## 2×1-reconstructed Si$_{0.5}$Ge$_{0.5}$(100) surface, one H per dimer atom, after 3.3 H per square nanometre are replaced by Cl, reaction H(surface) + HCl(g) → Cl(surface) + H2(g), in-plane supercell area: 1.23 nm2
RPBE//r²SCAN+rVV10 results
remark: r2SCAN+rVV10 missed its lab check on metals; one random arrangement of the alloy
average ΔE of reaction over the coverage range from zero to the present coverage: -0.66 eV
mean differential reaction energy over the coverage step from 1.6 per nm² to this coverage: -0.65 eV

## amorphous In-Ga-Zn-O (In:Ga:Zn = 1:3:6), O atom (bonded to 1 Ga and 3 Zn at 1.88 to 2.19 Å), non-defective cell, melt-quench realization 3
LAK on r²SCAN geometries results
remark: such values missed their lab check; a learned potential made the glass
¹⁷O quadrupole coupling constant (C_Q): 2.34 MHz

## SiH(NMe2)3 adsorbed on bare α-Al2O3(0001), associative (non-dissociative) adsorption at 0.73 nm⁻²
r²SCAN+rVV10 results
shortest bond from adsorbate N to surface Al: 2.02 Å
largest change in Si-N bond length on adsorption: 0.134 Å
largest change in C-N bond length on adsorption: 0.057 Å
largest change in C-H bond length on adsorption: 0.015 Å

## copper (Cu) (Fm$\bar{3}$m), Al_Cu + B_i defect complex, supercell with 108 lattice sites
DFT-r2SCAN results
remark: not checked against measurements; the lone B has another site of nearly the same energy; may not be converged with the k-mesh
binding energy (most stable structure identified, positive for attraction and negative for repulsion): 0.008 eV

## (111)-oriented bixbyite In$_{2}$O$_{3}$ hydroxylated to 3.4 bridging OH per nm² and then covered with 0.6 adsorbed HCl per nm², in-plane supercell area: 1.78 nm2
RPBE//r²SCAN+rVV10 results
remark: a rebuilt layer, which a real surface needn't reach
vacuum level offset between the modified and unmodified surfaces (modified minus unmodified), referenced to the bulk-like region of the slab: 0.35 eV

## InGaZnO$_{4}$:Sn (R3m) at a doping concentration of 7.7×10²⁰ cm⁻³ (6.25% of Ga replaced), crystal with separate Ga and Zn layers, neutral dopants in a periodic supercell, undoped r2SCAN lattice parameters, without SOC
LAK on r²SCAN geometries results
remark: not checked against measurements
number of delocalised electrons contributed per dopant: 1

## wet-etch step in which H$_{3}$PO$_{4}$ and H$_{3}$O⁺ in water jointly break the Si-O bond of the SiO$_{2}$ cluster model Si(OH)$_{2}$F-OSi(OH)$_{3}$, explicit solvation by 3 extra waters, 1 molar etchant in preassociated form, associative channel, distinct from the lowest channel identified
PBE0-D3(BJ)/SMD//B3LYP-D4 results
remark: this method missed its lab check
activation free energy at 25 °C (largest rise from the reactants or any earlier minimum): 58.6 kJ mol⁻¹

## native copper oxide modeled as Cu$_{2}$O(100) with 5.6 bridging OH nm⁻², reaction Hf(NMe2)4 → Hf(NMe2)3* + NMe2* (Hf(NMe2)4 = tetrakis(dimethylamido)hafnium) at a full inhibitor layer of bis(dimethylamino)dimethylsilane (bound by SiMe2(NMe2)2 + H* → SiC4H12N* + C2H7N; 1.4 per nm²), surface cell area 1.43 nm², p = 10 Pa
transition-state theory on r²SCAN+rVV10 results
remark: not checked against measurements; from a constrained structure, not a true saddle; in the adsorbed product the ligand only bridges to the surface; the product can fall back, so it assumes a further step that takes 1 s; with estimated vibrations
common logarithm of the net per-site reaction rate in s⁻¹ at 150 °C, competition from other reactions ignored: -27.2
common logarithm of the net per-site reaction rate in s⁻¹ at 250 °C, competition from other reactions ignored: -25.6
common logarithm of the net per-site reaction rate in s⁻¹ at 350 °C, competition from other reactions ignored: -24.4

## clean monoclinic ZrO$_{2}$($\bar{1}$11), ordered monolayer of the alcohol C12H26O (R-OH → RO* + H*, R = dodecyl, H* on a surface anion), 2-molecule cell, 4.51 molecules/nm²
rev-vdW-DF2 results
remark: this kind of calculation missed its lab check; protons moved, so the layer isn't quite the equation's product
ML thickness (top atom of uncoated substrate to top atom of film, leaving out H): 12.5 Å

## Y,Si-codoped polar orthorhombic (Pca2_1) HfO$_{2}$ with Y on 6.25% and Si on 3.12% of the cation sites and compensating vacancies on 1.56% of the O sites, zero stress, single Hf$_{29}$Y$_{2}$SiO$_{63}$ SQS cell, homogeneous polarization switching with polar and spacer layers interchanged
r²SCAN+rVV10 results
remark: includes an atom's hop to another site; another path to the same state is lower
volume per cation site (TS): 35.75 Å3
computed VBM–CBM gap (at the transition state): 4.71 eV

## H-covered Ge(111) with one adatom bound to each topmost Ge, etch step (*Ge)GeI3 → *GeI + GeI2(g) (GeI2 leaving), lateral cell size: 1.25 nm²
rev-vdW-DF2//r²SCAN+rVV10 results
remark: r2SCAN+rVV10 missed its lab check on barriers
forward barrier height ΔE‡: 0.72 eV
E$_{a}$,rev (from adsorbed products): 0.56 eV
largest forward energy span between any two states of the reaction profile, including desorption: 0.80 eV

## La,Ti-codoped polar orthorhombic (Pca2_1) Hf$_{0.5}$Zr$_{0.5}$O$_{2}$ with La on 6.25% and Ti on 3.12% of the cation sites and compensating vacancies on 1.56% of the O sites, relaxed lattice parameters and positions (zero stress), one Zr$_{15}$Hf$_{14}$La$_{2}$TiO$_{63}$ SQS, no configurational averaging
DFT-PBEsol results
remark: not checked against measurements
a lattice parameter: 5.260 Å
b-axis lattice parameter: 5.057 Å
c lattice parameter: 5.095 Å

## Al(C2H5)3Cl + RhCl2 → Al(C2H5)2Cl + Rh(C2H5)Cl2 reaction with all species adsorbed on Al/Rh-terminated RhAl(110)
harmonic transition-state theory on r²SCAN+rVV10//rev-vdW-DF2 results
remark: the same calculation in rev-vdW-DF2 missed its lab check on barriers; the saddle is only one stage's, and another may be higher; DFT didn't follow the whole path
log10(k$_{f}$/s⁻¹) at 200 °C, per site at unit coverages: 5.1
log10(k$_{f}$/s⁻¹) at 300 °C, per site at unit coverages: 6.6
log10(k$_{f}$/s⁻¹) at 400 °C, per site at unit coverages: 7.6
log10 of the reverse rate constant in s⁻¹ at 300 °C, per site at unit coverages: 0.4

## Si–C bond cleavage by HF in the low-k organosilicate cluster model SiF$_{3}$-CH$_{3}$ in aqueous solution, associative attack at 1 molar etchant, with 3 more water molecules included explicitly
PBE0-D3(BJ)/SMD//B3LYP-D4 results
remark: this method missed its lab check; the change with temperature is unreliable
log10(k$_{Eyring}$/s⁻¹) per bond at 80 °C with 1 mol/L etchant: -9.1

## OH⁻-induced Si–N scission of Si(OSiH$_{3}$)(NH$_{2}$)$_{2}$-NHSiH$_{3}$ (SiON cluster model) in water, associative attack at 1 molar etchant, with 3 more water molecules included explicitly
ωB97M-V/C-PCM//B3LYP-D4 results
remark: this method missed its lab check; the change with temperature is unreliable; ωB97M-V's Si-N barriers are far below those from measured etch rates
log10(k$_{Eyring}$/s⁻¹) per bond at 80 °C with 1 mol/L etchant: 1.8

## surface-bound cyclohexa-1,3-diene on the (0001) facet of Ru, chd: 1,3-cyclohexadiene
rev-vdW-DF2 results
remark: this method missed its lab check on binding energies
harmonic Gibbs free energy of adsorption at 10 Pa and 200 °C: -1.16 eV
harmonic Gibbs free energy of adsorption at 10 Pa and 300 °C: -0.88 eV
harmonic Gibbs free energy of adsorption at 10 Pa and 400 °C: -0.60 eV